Computed values

We ran r2SCAN+rVV10 on ZrO2 (polar orthorhombic Pca2₁) doped with Ba on 3.12% of the cation sublattice and charge-balanced by vacancies on 1.56% of O sites ((111) film, biaxial strain ε = -3%, one quasi-random cation arrangement in a Zr31BaO63 cell) (remark: not checked against measurements) and found that its unit-cell edge length a is 5.223 Å, its b is 5.009 Å and its c-axis lattice parameter is 5.052 Å.
When gaseous Se(iBu)Cl is calculated with PBE0-D3(BJ), the molecular dipole is 2.36 D, the HOMO energy, E_HOMO is -6.47 eV, the computed E_LUMO − E_HOMO is 4.58 eV, the vibrational zero-point energy is 324.5 kJ/mol, the standard molar entropy at 298 K is 388 J/(mol K) and the harmonic frequency of the strongest IR band is 3038 1/cm.
We ran r2SCAN on interstitial H complexed with a Si-on-Zr substitution in monoclinic zirconia [#14] (charge -1, C1 symmetry, local vibrational mode: the 4th highest of 6, a bend or wag of H across its bond to Si) (remark: its lab check passed, but had no case like this) and found that its harmonic vibrational frequency is 916 1/cm, its wavenumber ν̃ in the harmonic approximation (Si-30 replacing Si-28 on the defect's Si site) is 908 1/cm and its harmonic wavenumber after ¹⁶O → ¹⁸O isotopic substitution of one oxygen atom 1.63 Å from the defect's silicon is 908 1/cm.
We ran r2SCAN on an In atom (neighbours O at 2.07, 2.11 and 2.18 Å; H at 1.70 Å; nearest metal Ga at 3.32 Å; 1.7 Å from the defect) at interstitial H (charge -1; as H on metal; nearest metals In at 1.7 Å, Zn at 2.5 Å, Ga at 2.7 Å, Ga at 2.7 Å and Ga at 3.6 Å) in amorphous InGaZnO4 generated with a cooling rate of 3 K/ps (remark: not checked against measurements; a learned potential made the glass; usually not the lowest form at this charge; includes a lasting rearrangement of the glass; without the cell's charged background, about 0.2 eV higher per unit of positive charge; with the core hole its sign may differ) and found that its ΔE_B(In 1s, initial state) with respect to the pristine-film In average is 0.67 eV and its ΔE_B(In 1s, initial state) with respect to the same site in the defect-free cell is -0.12 eV.
When an individual Cu adatom on W(110) at +3% (tensile) in-plane biaxial strain is calculated with r2SCAN+rVV10, the nearest W neighbor distance in the transition-state geometry of the most favorable hop is 2.47 Å, the saddle-point height over the outermost atom of the clean surface, lowest-energy hopping path is 1.98 Å, the Bader partial charge at the lowest-barrier hop's transition state is -0.22 e and the magnitude of the adatom's Hirshfeld spin moment at the transition state of the lowest-barrier hop is 0.00 μB.
When W in the core of a Σ7 (0001) twist GB in hexagonal close-packed Ru (substitutional at Ru site, 0.75 solute atoms/nm²) is calculated with r2SCAN + Landauer transport (remark: this method missed its lab check on pure metals' clean boundaries; may not be converged), the segregation-induced change in GB specific resistance is 0.014 fΩ m², the AR is 0.641 fΩ m², the mean probability of electron backscattering at the interface is 51.9 % and the specific Landauer conductance (per unit area) is 0.8103 ×10¹⁵ S/m².
When Au on Si's site in 3C-SiC [F-43m] (neutral, 3 unpaired electrons, 1e20 defects/cm³) is calculated with PBEsol (partly with r2SCAN force constants) + T-matrix and Boltzmann transport (remark: the same calculation in r2SCAN missed its lab check; leaves out scattering by the defect's spin or reorientation; from a small supercell, whose images affect the defect strongly), the lattice contribution to the thermal conductivity at 200 K is 191 W/m·K, the lattice contribution to the thermal conductivity at 400 K is 137 W/m·K and the lattice contribution to the thermal conductivity at 600 K is 104 W/m·K.
We ran r2SCAN ΔSCF on the nearest metal to an H on metal at an O vacancy holding one H (charge -1; with two electrons trapped on metals) in amorphous In-Ga-Zn oxide (In:Ga:Zn = 3:2:1) (remark: not checked against measurements; a learned potential made the glass; most sites may ionize in a larger cell; some sites include a lasting rearrangement of the glass; most sites are probably less stable than at charge +1) and found that its 1σ width of the In 3d core-level shift (CLS) distribution for the 4 sites where that species is In is 0.37 eV.
When single Cu atom on freestanding 1T-SnS2 monolayer with two S vacancies at nearest sites on opposite faces is calculated with rev-vdW-DF2 on r2SCAN+rVV10 geometries (remark: not checked against measurements), the out-of-plane migration barrier through the layer from the landing site is 0.91 eV.
We ran scalar-relativistic r2SCAN on a pair of neutral Ar and As atoms in vacuum (most stable electronic state found) and found that its HOMO level at 1.8 Å separation is -3.85 eV, its HOMO level at 2 Å separation is -4.01 eV, its HOMO level at 2.2 Å separation is -4.16 eV, its HOMO level at 2.4 Å separation is -4.52 eV, its HOMO level at 2.6 Å separation is -5.12 eV and its HOMO level at 2.8 Å separation is -5.55 eV.
When polar orthorhombic Hf0.25Zr0.75O2 (space group 29) with a cation-site Ge fraction of 6.25% (fully relaxed Zr23Hf7Ge2O64 supercell, one special quasi-random structure) is calculated with r2SCAN+rVV10 (remark: not checked against measurements), the mean electronic dielectric constant is 4.93.
When tetrakis(dimethylamido)hafnium adsorbed on a full inhibitor layer of methanesulfonic acid (bound by MeSO3H + OH* → CH3SO3* + H2O; 4.2 per nm²), less one molecule per cell, on amorphous HfO2 with 6.7×10¹⁴ OH/cm² (1.19 nm² periodic slab model) is calculated with transition-state theory on rev-vdW-DF2//r2SCAN+rVV10 (remark: not checked against measurements; one patch of a glass that a learned potential made; the reference layer relaxed to a lower form; with estimated vibrations), the log10 of the rate constant for non-dissociative desorption in s⁻¹ at 150 °C is 11.7.
We ran r2SCAN on a Zn atom (bonded to 5 O; 3.08 Å from the defect) at an O vacancy holding one H (charge +1; as H on metal; the missing O was bonded to 3 In and 1 Zn; nearest metals In at 2.1 Å, In at 2.3 Å, Zn at 2.4 Å, In at 2.7 Å and Zn at 3.1 Å) in amorphous phase of In-Ga-Zn-O with 4:2:3 cation stoichiometry (remark: not checked against measurements; a learned potential made the glass; without the cell's charged background, about 0.2 eV higher per unit of positive charge; with the core hole its sign may differ) and found that its ΔE_B(Zn 1s, initial state) with respect to the pristine-film Zn average is -0.24 eV and its ΔE_B(Zn 1s, initial state) with respect to the same site in the defect-free cell is 0.06 eV.
We ran scalar-relativistic ωB97M-V on an isolated pair of neutral I and Ta atoms (lowest electronic state found, relative to the separate atoms) (remark: not checked against measurements) and found that its pair potential V(r) at r = 0.9 Å is 472.7 eV and its pair potential V(r) at r = 1 Å is 304.1 eV.
We ran r2SCAN-D4//ωB97X-D3(BJ) on the ligand-exchange pathway from RhCl(CO)2 + Si2H6 to RhH(CO)2 + SiH3SiH2Cl in the gas phase (remark: not checked against measurements; one step's saddle wasn't found in DFT) and found that its enthalpy of the singlet transition state for step 2 of 2 relative to the separated reactants at 298 K is -59.0 kJ/mol.
We ran r2SCAN + T-matrix and Boltzmann transport on Pb on Al's site in wurtzite AlN [P63mc] (charge +1, no free-carrier scattering, 1e20 defects/cm³) (remark: this method missed its lab check on dopants that give free carriers) and found that its average mass-only phonon-defect scattering rate at 2 THz is 11 ns⁻¹, its average mass-only phonon-defect scattering rate at 3 THz is 250 ns⁻¹, its average mass-only phonon-defect scattering rate at 4 THz is 460 ns⁻¹, its average mass-only phonon-defect scattering rate at 6 THz is 81 ns⁻¹, its average mass-only phonon-defect scattering rate at 8 THz is 56 ns⁻¹ and its average mass-only phonon-defect scattering rate at 12 THz is 77 ns⁻¹.
When the reaction SiH2Cl2(g) → SiHCl2* + H* (dissociative adsorption) at the two atoms of one dimer (bare Ge and bare Ge) on clean Ge(001)-2×1 (2.56 nm² cell) is calculated with RPBE//r2SCAN+rVV10 (remark: r2SCAN+rVV10 missed its lab check on barriers), the activation energy from the adsorbed state is 0.58 eV, the relative energy of the transition state (zero = separated reactants) is 0.73 eV, the reverse barrier is 1.55 eV and the max(E_j − E_i) over all states i and later states j of the reaction path is 0.73 eV.
We ran r2SCAN+rVV10 on the band of the symmetric Hf-N stretch of N bonded to two C and Hf (mixed with the rock of CH3 bonded to C; skeletal bend at N bonded to two C and Hf; one mode per cell) at the reacting site after the step Hf(NEtMe)4 → Hf(NEtMe)3* + NEtMe* on bare α-quartz SiO2(0001), closed by siloxane bridges (1.4 nm² cell) (remark: such values missed their lab check in r2SCAN+rVV10; the product may have lower forms) and found that its harmonic frequency is 572 1/cm and its harmonic band position after H → D exchange is 497 1/cm.
When a Mg-on-Al substitution in L12 scandium trialuminide is calculated with RPBE (remark: not checked against measurements), the Ω_rel is 6.2 Å³, the min. slope of formation energy vs. (001) in-plane biaxial tensile strain across orientational variants of the defect is -53 meV/%, the upper bound over defect orientations of the formation energy change per unit tensile biaxial strain in the (001) plane is -49 meV/%, the lowest slope of formation energy vs. tensile strain among defect orientations, uniaxial stress along [100] is -22 meV/% and the rate of change of the formation energy with uniaxial-stress tensile strain along [100], highest value over orientations is -19 meV/%.
We ran r2SCAN+rVV10 on the reaction N(g) → N(surface) on initially bare Al(110), after adsorbing 1.1 N per nm² (0.90 nm² cell) (remark: this method missed its lab check) and found that its coverage-averaged reaction energy, 0 → this coverage is -6.17 eV.
When Si2H6 adsorbed on Si-terminated TaSi2(10-12) precovered with 6.5 I per nm² (periodic surface cell of 1.53 square nanometres) is calculated with rev-vdW-DF2 (remark: the surface itself rearranges; an adsorbed state may be short-lived; the search may have missed a lower arrangement of the layer), the longest Si-H bond length in the adsorbate is 1.50 Å and the adsorbate Si–Si bond length is 2.35 Å.
We ran PBEsol ΔSCF on r2SCAN+rVV10 geometries on a C atom (in CO; bonded to O, and to N and Si of the surface) of reacted CO (turned into CH2NO (with NH2 from the slab, on Si)) on Si3N4(0001) (β phase, NH2: 6.0 nm⁻², NH: 6.0 nm⁻²) (surface coverage 0.67 nm⁻²) (remark: not checked against measurements; other products may be lower; less sure, as electrons probably drifted into a level that the hole pulls down) and found that its C 1s BE shift (reference: C attached to O in CO vapor) is -5.60 eV.
When the product complex of the gas-phase abstraction MoOF4 + SiCl3 → MoOF3 + SiCl3F (doublet) is calculated with ωB97X-D3(BJ), the scissile Mo–F bond distance is 2.32 Å, the Mayer bond order of the Mo–F bond broken in the reaction is 0.15, the Si-F bond distance (bond that forms during the reaction) is 1.63 Å and the Mayer bond index of the Si-F bond that the reaction creates is 0.93.
We ran ωB97X-D3(BJ) on gaseous GeF4(py)⁻ (doublet, anion of: tetrafluoro(pyridine)germanium) and found that its ZPE is 2.682 eV.